Compound & Symmetry & Theory & Result \\
\hline
Ba2LuInSe5 & Cmc21 & r²SCAN+rVV10 & rms displacement at 298 K (Ba, a) 0.095 Å; rms displacement at 298 K (Ba, b) 0.112 Å; rms displacement at 298 K (Ba, c) 0.113 Å; rms displacement at 298 K (Lu, a) 0.092 Å; rms displacement at 298 K (Lu, b) 0.101 Å; rms displacement at 298 K (Lu, c) 0.100 Å \\
BaGe(BO3)2 & R-3 & r²SCAN & rms displacement at 298 K (Ba, c) 0.083 Å; rms displacement at 298 K (Ba, perpendicular to c) 0.092 Å; rms displacement at 298 K (Ge, c) 0.079 Å; rms displacement at 298 K (Ge, perpendicular to c) 0.057 Å; rms displacement at 298 K (B, c) 0.083 Å; rms displacement at 298 K (B, perpendicular to c) 0.067 Å \\
BiCa3O3Cl3 & Pnma & r²SCAN & rms displacement at 298 K (Ca, a) 0.108 Å; rms displacement at 298 K (Ca, b) 0.131 Å; rms displacement at 298 K (Ca, c) 0.128 Å; rms displacement at 298 K (Bi, a) 0.095 Å; rms displacement at 298 K (Bi, b) 0.095 Å; rms displacement at 298 K (Bi, c) 0.095 Å \\
InCoLa2O6 & P21/c & r²SCAN+U & rms displacement at 298 K (La, a) 0.071 Å; rms displacement at 298 K (La, b) 0.074 Å; rms displacement at 298 K (La, c) 0.071 Å; rms displacement at 298 K (Co, a) 0.054 Å; rms displacement at 298 K (Co, b) 0.055 Å; rms displacement at 298 K (Co, c) 0.054 Å \\
NiCoSi & Pnma & r²SCAN & rms displacement at 298 K (Co, a) 0.061 Å; rms displacement at 298 K (Co, b) 0.067 Å; rms displacement at 298 K (Co, c) 0.070 Å; rms displacement at 298 K (Ni, a) 0.076 Å; rms displacement at 298 K (Ni, b) 0.064 Å; rms displacement at 298 K (Ni, c) 0.063 Å \\
MnCa4O5 & I4/m & r²SCAN+U & rms displacement at 298 K (Ca, c) 0.070 Å; rms displacement at 298 K (Ca, perpendicular to c) 0.070 Å; rms displacement at 298 K (Mn, c) 0.124 Å; rms displacement at 298 K (Mn, perpendicular to c) 0.084 Å; rms displacement at 298 K (O, c) 0.094 Å; rms displacement at 298 K (O, perpendicular to c) 0.079 Å \\
TiCr2S4 & C2/m & r²SCAN & rms displacement at 298 K (S, a) 0.079 Å; rms displacement at 298 K (S, b) 0.075 Å; rms displacement at 298 K (S, c) 0.074 Å \\
Cd2ZnSe2S & Cmc21 & r²SCAN+rVV10 & rms displacement at 298 K (Se, a) 0.111 Å; rms displacement at 298 K (Se, b) 0.118 Å; rms displacement at 298 K (Se, c) 0.124 Å; rms displacement at 298 K (S, a) 0.117 Å; rms displacement at 298 K (S, b) 0.108 Å; rms displacement at 298 K (S, c) 0.107 Å \\
Ca3SeS2 & P-3m1 & r²SCAN & rms displacement at 298 K (Ca, c) 0.091 Å; rms displacement at 298 K (Ca, perpendicular to c) 0.091 Å; rms displacement at 298 K (Se, c) 0.086 Å; rms displacement at 298 K (Se, perpendicular to c) 0.087 Å; rms displacement at 298 K (S, c) 0.088 Å; rms displacement at 298 K (S, perpendicular to c) 0.088 Å \\
La2CuTiS5 & Cmc21 & r²SCAN & rms displacement at 298 K (Ti, a) 0.089 Å; rms displacement at 298 K (Ti, b) 0.082 Å; rms displacement at 298 K (Ti, c) 0.085 Å; rms displacement at 298 K (S, a) 0.083 Å; rms displacement at 298 K (S, b) 0.084 Å; rms displacement at 298 K (S, c) 0.089 Å \\
GaS (gallium monosulfide) & R3m & r²SCAN+rVV10 & rms displacement at 298 K (Ga, c) 0.111 Å; rms displacement at 298 K (Ga, perpendicular to c) 0.094 Å; rms displacement at 298 K (S, c) 0.113 Å; rms displacement at 298 K (S, perpendicular to c) 0.090 Å \\
Ba7CrB6O18 & P-1 & r²SCAN+U & rms displacement at 298 K (B, a) 0.090 Å; rms displacement at 298 K (B, b) 0.090 Å; rms displacement at 298 K (B, c) 0.090 Å; rms displacement at 298 K (O, a) 0.108 Å; rms displacement at 298 K (O, b) 0.108 Å; rms displacement at 298 K (O, c) 0.107 Å \\
CoZnSi2O6 & C2/c & r²SCAN+U & rms displacement at 298 K (Si, a) 0.065 Å; rms displacement at 298 K (Si, b) 0.071 Å; rms displacement at 298 K (Si, c) 0.062 Å; rms displacement at 298 K (O, a) 0.082 Å; rms displacement at 298 K (O, b) 0.094 Å; rms displacement at 298 K (O, c) 0.080 Å \\
TlSe-type InKS2 & - & r²SCAN & rms displacement at 298 K (K, c) 0.137 Å; rms displacement at 298 K (K, perpendicular to c) 0.154 Å; rms displacement at 298 K (In, c) 0.094 Å; rms displacement at 298 K (In, perpendicular to c) 0.126 Å; rms displacement at 298 K (S, c) 0.111 Å; rms displacement at 298 K (S, perpendicular to c) 0.122 Å \\
Mn3Tl2Cl8 & C2/m & r²SCAN+U+rVV10 & rms displacement at 298 K (Tl, a) 0.168 Å; rms displacement at 298 K (Tl, b) 0.199 Å; rms displacement at 298 K (Tl, c) 0.182 Å; rms displacement at 298 K (Mn, a) 0.163 Å; rms displacement at 298 K (Mn, b) 0.142 Å; rms displacement at 298 K (Mn, c) 0.137 Å \\
alunite (KAl3S2O14H6) & - & r²SCAN & rms displacement at 298 K (K, c) 0.090 Å; rms displacement at 298 K (K, perpendicular to c) 0.111 Å; rms displacement at 298 K (Al, c) 0.081 Å; rms displacement at 298 K (Al, perpendicular to c) 0.064 Å; rms displacement at 298 K (H, c) 0.169 Å; rms displacement at 298 K (H, perpendicular to c) 0.133 Å \\
Ti3InN & Cmcm & r²SCAN & rms displacement at 298 K (N, a) 0.063 Å; rms displacement at 298 K (N, b) 0.073 Å; rms displacement at 298 K (N, c) 0.068 Å \\
AlBa4SbO8 & Cmmm & r²SCAN & rms displacement at 298 K (Ba, a) 0.080 Å; rms displacement at 298 K (Ba, b) 0.073 Å; rms displacement at 298 K (Ba, c) 0.080 Å; rms displacement at 298 K (Al, a) 0.084 Å; rms displacement at 298 K (Al, b) 0.067 Å; rms displacement at 298 K (Al, c) 0.082 Å \\
YAg(CO3)2 & C2/c & r²SCAN & rms displacement at 298 K (Ag, a) 0.148 Å; rms displacement at 298 K (Ag, b) 0.167 Å; rms displacement at 298 K (Ag, c) 0.163 Å; rms displacement at 298 K (Y, a) 0.077 Å; rms displacement at 298 K (Y, b) 0.094 Å; rms displacement at 298 K (Y, c) 0.080 Å \\
SrAl2P2O8F2 & P212121 & r²SCAN & rms displacement at 298 K (Sr, a) 0.147 Å; rms displacement at 298 K (Sr, b) 0.081 Å; rms displacement at 298 K (Sr, c) 0.077 Å; rms displacement at 298 K (Al, a) 0.061 Å; rms displacement at 298 K (Al, b) 0.063 Å; rms displacement at 298 K (Al, c) 0.064 Å \\
KPb2I5 & I4/mcm & r²SCAN+rVV10 & rms displacement at 298 K (K, c) 0.203 Å; rms displacement at 298 K (K, perpendicular to c) 0.207 Å; rms displacement at 298 K (Pb, c) 0.198 Å; rms displacement at 298 K (Pb, perpendicular to c) 0.174 Å; rms displacement at 298 K (I, c) 0.169 Å; rms displacement at 298 K (I, perpendicular to c) 0.157 Å \\
CoNiZnF6 & P-31c & r²SCAN+U & rms displacement at 298 K (Zn, c) 0.098 Å; rms displacement at 298 K (Zn, perpendicular to c) 0.077 Å; rms displacement at 298 K (Ni, c) 0.073 Å; rms displacement at 298 K (Ni, perpendicular to c) 0.074 Å; rms displacement at 298 K (Co, c) 0.096 Å; rms displacement at 298 K (Co, perpendicular to c) 0.074 Å \\
GdLu7O12 & I212121 & r²SCAN & rms displacement at 298 K (Gd, a) 0.061 Å; rms displacement at 298 K (Gd, b) 0.062 Å; rms displacement at 298 K (Gd, c) 0.060 Å; rms displacement at 298 K (Lu, a) 0.061 Å; rms displacement at 298 K (Lu, b) 0.061 Å; rms displacement at 298 K (Lu, c) 0.061 Å \\
SrSbF7 & P-1 & r²SCAN & rms displacement at 298 K (Sr, a) 0.102 Å; rms displacement at 298 K (Sr, b) 0.113 Å; rms displacement at 298 K (Sr, c) 0.118 Å; rms displacement at 298 K (Sb, a) 0.108 Å; rms displacement at 298 K (Sb, b) 0.101 Å; rms displacement at 298 K (Sb, c) 0.113 Å \\